crystal	system	functional	remark	result
(100) slab in vacuum with 6 cation layers cleaved from bulk α-PbO2-type GeO2 (space group Pbcn)	indexed on a 4.3 × 5.3 × 4.8 Å cell, with 1 HF taken up on each face per 25 Å² cell	r²SCAN+rVV10	not checked against measurements	⟨d(F–cation)⟩ for surface F bound to 1 cation 1.76 angstrom; average Bader charge of surface F bonded to 1 cation -0.73 e; average bond length d_avg of surface O coordinated to 2 metal atoms 1.78 angstrom; average Bader charge of surface O_2c -1.18 e; average bond length d_avg of surface O coordinated to 3 metal atoms 1.89 angstrom; average Bader charge of surface O_3c -1.29 e
a free-standing (112) film of 8 cation layers cut from tetragonal (P42/nmc) HfO2	indexed on a 3.6 × 3.6 × 5.2 Å cell, with 3 × (O replaced by 2 F) on each face per 36 Å² cell	r²SCAN+rVV10	not checked against measurements; it may have no barrier to the lower form; only metastable	mean bond length of F bound to 1 cation (at the face with the higher vacuum level) 1.88 Å; mean Bader charge of F bound to 1 cation (at the face with the higher vacuum level) -0.65 e; mean cation–F bond length for 2-coordinate F on the higher-vacuum-level side 2.13 angstrom; average Bader charge of F bonded to 2 cations at the surface with the higher vacuum level -0.75 e; mean cation–F bond length for 3-coordinate F on the higher-vacuum-level side 2.28 angstrom; average Bader charge of F bonded to 3 cations at the surface with the higher vacuum level -0.76 e
substrate-free ZrO2 film 6 cation layers thick, cut parallel to the (100) plane of the non-polar Pbcn crystal	indexed on a 5.0 × 5.6 × 5.2 Å cell, with 1 HF taken up on each face per 29 Å² cell	r²SCAN+rVV10	not checked against measurements; the Pbcn crystal isn't quite a minimum	⟨d(F–cation)⟩ for surface F bound to 1 cation 1.97 angstrom; average Bader charge of surface F bonded to 1 cation -0.74 e; average bond length d_avg of surface O coordinated to 2 metal atoms 1.97 angstrom; average Bader charge of surface O_2c -1.19 e; average bond length d_avg of surface O coordinated to 3 metal atoms 2.12 angstrom; average Bader charge of surface O_3c -1.33 e
free-standing (011) slab of monoclinic (P21/c) Hf0.5Zr0.5O2 with 8 cation layers	Hf and Zr in alternate planes, with 3 HF taken up on each face per 38 Å² cell	r²SCAN+rVV10	not checked against measurements; sensitive to the arrangement of H	mean bond length of F bound to 1 cation (at the face with the lower vacuum level) 1.97 Å; mean Bader charge of F bound to 1 cation (at the face with the lower vacuum level) -0.74 e; average metal–fluorine bond distance for F bonded to 2 cations on the side with the lower vacuum level 2.13 angstrom; average Bader charge of 2-fold cation-coordinated fluorine at the lower-vacuum-level surface -0.77 e; average metal–oxygen bond distance for O bonded to 3 cations on the side with the lower vacuum level 2.08 angstrom; average Bader charge of 3-fold cation-coordinated oxygen at the lower-vacuum-level surface -1.30 e